Formula  Space group  Case  Method  Remark  Result
bare (10-10) surface of wurtzite ZnO  -  etch step (*Br)2(*O)2(*OH)Zn → the surface without it + ZnBr2(g) (ZnBr2 leaving; once the site has reacted with 2 HBr), simulation cell with a 1.34 nm² cross-section parallel to the surface  RPBE//r2SCAN+rVV10  not checked against measurements  reaction energy to the separated products 1.33 eV; energy of the desorbed gaseous product relative to its adsorbed state 1.46 eV
otherwise H-terminated 4H-SiC(11-20)  -  band of the Si-H stretch of SiH bonded to three C (the lower in wavenumber of 2 such; one mode per cell) beside the reacting site before the step SiH4(g) → SiH3* + H* (at two bonded surface atoms (bare Si and bare C)), cell covering 1.1 square nanometres  rev-vdW-DF2  -  ν̃_harm 2072 cm-1
hexagonal germanium dioxide  -  F atom occupying an O lattice site adjacent to a Ge-site vacancy, charge 0, spin 1/2, about C1 symmetry, nucleus: Ge with 4 O at 1.73 to 1.74 Å, 4.39 Å from the atom with the most spin  DFT-HSE06  -  ⁷³Ge NQCC (eQV_zz/h) 7.32 MHz; quadrupole asymmetry parameter 0.79; local spin population from Voronoi analysis 0.000 electrons
(0001) face of β-Si3N4 carrying 6.0 NH2 and 6.0 NH groups per nm², with 2.7 HCl per nm² added  -  one impact of a neutral 50 eV Ar atom, incident along the normal, on a line that passes 1.67 Å from Cl 1.9 Å above the top and 1.51 Å from H 0.5 Å above the top, slab at 0 K, depths below the host's highest atom, negative above it  r2SCAN molecular dynamics  one trajectory, not a mean  potential energy gain after 0.8 fs -0.01 eV; potential energy gain after 5 fs 0.08 eV; potential energy gain after 9.2 fs 0.67 eV; potential energy gain after 13.4 fs 2.83 eV; potential energy gain after 17.7 fs 5.81 eV; potential energy gain after 22.2 fs 4.68 eV
polar o-ZrO2 with 6.25% of the cations replaced by Ca and 3.12% of the O sites left vacant as compensation  -  ε_biax = 0%, (111) film, one Zr30Ca2O62 SQS, monodomain, axes: 1 long, 3 along P (P = 0 in fluorite)  DFT-PBEsol  not checked against measurements; the polar phase is strongly distorted  stiffness tensor element c11 318 GPa; stiffness tensor element c22 392 GPa; stiffness tensor element c33 385 GPa; stiffness tensor element c23 130 GPa; stiffness tensor element c13 105 GPa; stiffness tensor element c12 126 GPa
AlSb (F-43m) at 6.25% Se occupancy of the Sb site (1.1×10²¹ Se atoms per cm³)  -  ordered neutral dopants, r2SCAN+rVV10 lattice parameters of the pristine host, spin-orbit coupling neglected  LAK on r2SCAN geometries  not checked against measurements; the sampled k-points may miss some valleys  Fermi energy measured from the bottom of the conduction band 0.214 eV
Ni2Si  Pnma  Ag on Ni's site, the lowest of the inequivalent sites, rich limits set by the pure elements or spontaneous vacancies, ignoring other compounds  DFT-r2SCAN  not checked against measurements  solution energy of Ag under Ni-rich conditions, relative to bulk Ag 2.07 eV; solution energy of Ag under Si-rich conditions, relative to bulk Ag 1.28 eV
amorphous phase of In-Ga-Zn-O with 2:3:1 cation stoichiometry  -  O atom (neighbours Ga at 1.80 Å (which has 5 O), In at 2.03 Å (6 O), In at 2.11 Å (6 O); 3.92 Å from the defect) at an O vacancy (charge 0; the missing O was bonded to 1 In, 1 Ga and 2 Zn; nearest metals Ga at 1.3 Å, Zn at 1.8 Å, Zn at 1.9 Å, In at 2.4 Å and In at 3.3 Å), broadened by 1 eV, energy scale aligned to the experimental peak of ZnO  LAK with a full core hole on r2SCAN geometries  not checked against measurements; a learned potential made the glass  O K-edge σ_abs at peak 1 of 2 1.07 Mb; oxygen K-edge photoabsorption cross section at peak 2 of 2 0.35 Mb
amorphous phase of In-Ga-Zn-O with 1:4:1 cation stoichiometry  -  Ga atom (bonded to 4 O; 3.96 Å from the defect) at an O vacancy (charge 0; the missing O was bonded to 3 In and 1 Ga; nearest metals Ga at 1.6 Å, In at 1.8 Å, In at 2.6 Å, In at 2.7 Å and Ga at 3.2 Å)  DFT-r2SCAN  such values missed their lab check; a learned potential made the glass  ⁷¹Ga quadrupolar coupling constant C_Q 26.6 MHz; η (EFG) 0.64
the aqueous cleavage of the Si-O bond of Si(OH)3-OAs(OH)2 (a cluster model of arsenic-doped oxide) by HO2⁻ (keeping its O-O bond)  -  3 further explicit waters, etchant at 1 mol/L, associative path  ωB97M-V/SMD//B3LYP-D4  this method missed its lab check  effective activation Gibbs energy at 25 °C (maximum rise above the lowest preceding minimum, reactants included) 39.3 kJ/mol; log10 of the Eyring rate constant per bond (s⁻¹) at 25 °C and 1 M etchant 5.9; dilute-limit log k at 25 °C (k = second-order Eyring rate constant per bond in M⁻¹ s⁻¹) 8.0
gaseous Fe(dmbd)(CO)3  -  name: tricarbonyl(2,3-dimethylbutadiene)iron  ωB97M-V//ωB97X-D3(BJ)  -  Fe 3d character of the orbital vacated on vertical ionization 55 %; C 2p character of the orbital vacated on vertical ionization 30 %; O 2p character of the orbital vacated on vertical ionization 8 %; r.m.s. radius of the orbital that loses an electron on vertical ionisation 1.6 Å
oxygen interstitial (O_i) in low-density amorphous InGaZnO4, density 5.24 g/cc  -  -  DD-PBE0  a learned potential made the glass; not checked against measurements; it may sooner change its charge at some sites; a lower hop is often missed; the sites that gave a value needn't be typical  standard deviation over sites of the lowest single-hop barrier (charge -2, the spare oxide ion moves on) 0.43 eV
ordered AlSb0.125As0.875  No. 216  Re atom occupying an Al lattice site, ordered alloy, 16e site, first shell of 3 As and 1 Sb atoms, mean neighbour distance 2.49 Å  DFT-r2SCAN  -  QTAIM charge of the Re atom with the defect in the +2 charge state 0.44 e; QTAIM charge of the Re atom with the defect in the 0 charge state 0.30 e
a bilayer of ZrSSe (S-Zr-Se from the bottom) in AbC AbC stacking  -  sites lettered from the bottom, anions in capitals  DFT (LDA)  not checked against measurements  vdW gap d_vdW (atomic plane to atomic plane) 2.792 Å; electrostatic potential step Δφ across the slab (vacuum above minus below) -95.4 mV; interlayer shear frequency ω_S in the rigid-layer model 20.9 cm-1; rigid-layer LBM frequency 41.2 cm-1
aqueous cleavage of the Ge-O bond of GeF3-OSi(OH)3 (a cluster model of a silicate of Ge) by water  -  microsolvated by 3 additional waters, in pure water, associative channel, not the lowest located  PBE0-D3(BJ)/SMD//B3LYP-D4  this method missed its lab check  effective activation Gibbs energy at 25 °C (maximum rise above the lowest preceding minimum, reactants included) 49.6 kJ/mol
Mg_6 on hydroxylated m-HfO2(-111) (2.3 terminal and 2.3 bridging OH groups per nm²)  -  lowest-energy isomer identified, without surface reaction  r2SCAN+rVV10  this method missed its lab check; the program warned about an electronic state  E_b/n relative to isolated adatoms (positive = attractive) 0.37 eV; adatom detachment energy (one atom, final state an isolated adatom) 0.49 eV; energy per atom relative to the bulk metal 0.59 eV; E_b = (E_slab + n E_atom − E_cluster/slab)/n 1.22 eV; splitting energy into 4-atom + 2-atom adsorbed clusters -0.01 eV; splitting energy into 3-atom + 3-atom adsorbed clusters 0.34 eV
monoclinic gallium oxide  -  Zn atom occupying a Ga lattice site adjacent to a Zn atom occupying a Ga lattice site, most stable configuration of each charge state  DFT-HSE06  the supercell may bias an open shell's anisotropy; not checked against measurements  ΔE_f (q = -1, E_F = E_VBM) at a hydrostatic volume change ΔV/V_0 = -1.5% 116 meV; ΔE_f (q = -1, E_F = E_VBM) at a hydrostatic volume change ΔV/V_0 = +1.5% -118 meV; strain-induced shift in formation energy under -2% in-plane biaxial strain on (001), q = -1, E_F = E_VBM 192 meV; strain-induced shift in formation energy under +2% in-plane biaxial strain on (001), q = -1, E_F = E_VBM -363 meV; change in defect formation energy at -1% strain under uniaxial stress along [100], charge state -1, Fermi level at the VBM 52 meV; change in defect formation energy at +1% strain under uniaxial stress along [100], charge state -1, Fermi level at the VBM -57 meV
Si-H bond cleavage in SiH(SiH3)2-H (Si cluster model) by aqueous F⁻  -  no further explicit waters, etchant at 1 mol/L, associative path  LC-ωPBE-D3(BJ)/SMD//B3LYP-D4  this method missed its lab check; no saddle was found, so a constrained structure stands in for it; with so few waters the separated reactants lie too high, so the etchant seems too reactive  Gibbs free energy of the first transition state (Si-F bond formation) relative to the separated reactants at 25 °C 10.1 kJ/mol
the transition state of the gas-phase protolysis Ni(CH2CHCH2)Cp + PH3 → Ni(CH2CHCH2)(PH2) + CpH  -  singlet path  ωB97X-D3(BJ)  -  imaginary frequency ν‡ (absolute value) 1162 cm-1; C–P bond length (additional bond between the reactants) 2.92 Å; Mayer bond order of the additional C–P bond between the two reactants 0.15; net charge of the first reactant fragment from Hirshfeld population analysis -0.04 e
tetragonal magnesium fluoride  -  Au atom occupying a Mg lattice site  DFT-HSE06  -  nearest-neighbour distance d_NN of Au (neighbour: F), charge +2 1.92 Å; Au off-site displacement, q = +2 0.00 Å; nearest-neighbour distance d_NN of Au (neighbour: F), charge +1 2.07 Å; Au off-site displacement, q = +1 0.01 Å; nearest-neighbour distance d_NN of Au (neighbour: F), charge 0 2.08 Å; Au off-site displacement, q = 0 0.00 Å
disilicon dinitride oxide  No. 36  Ni atom occupying a Si lattice site, charge 0, spin 2, about C1 symmetry, nucleus: Ni with 1 O at 1.77 Å and 3 N at 1.84 to 1.90 Å, part of the defect and with the most spin  r2SCAN on HSE06 geometries  transition-metal guests' couplings missed their lab check; much of the isotropic part may be the PAW potential's error; the orbital term is left out, and may be large  ⁶¹Ni isotropic hyperfine coupling constant a_iso 46.8 MHz
first intermediate in the cleavage of the W–O bond of the WO3 cluster model WO2(OH)-OWO2OH by HF in aqueous solution  -  6 further explicit waters, etchant at 1 mol/L, a path on which the metal first binds the new group; at this point: with the bond whole and a new group other than water on the metal  B3LYP-D4/C-PCM  -  d(W–O) for the bond to the leaving group 1.885 Å; length of the new W-F bond 1.942 Å; angle between the newly bound group and the leaving group at the reaction center 153 deg
indium gallium oxide (amorphous, 2 In per 1 Ga)  -  O atom (bonded to 4 In at 2.11 to 2.18 Å) (the higher in coupling of 2 such), melt-quench model no. 5, without defects  HSE06 on r2SCAN geometries  such values missed their lab check; a learned potential made the glass  oxygen-17 quadrupolar coupling C_Q 2.86 MHz
amorphous phase of In-Ga-Zn-O with 1:3:2 cation stoichiometry  -  Ga atom (bonded to 4 O; 2.64 Å from the defect) at interstitial H (charge -1; as a hydroxyl; nearest metals Zn at 2.4 Å, Zn at 2.4 Å, Zn at 2.4 Å, Ga at 2.6 Å and In at 2.7 Å)  HSE06 on r2SCAN geometries  such values missed their lab check; a learned potential made the glass; metals trap two of the electrons, and in HSE06 such forms are almost never as stable as charge +1; includes a lasting rearrangement of the glass  ⁷¹Ga quadrupolar coupling constant C_Q 12.4 MHz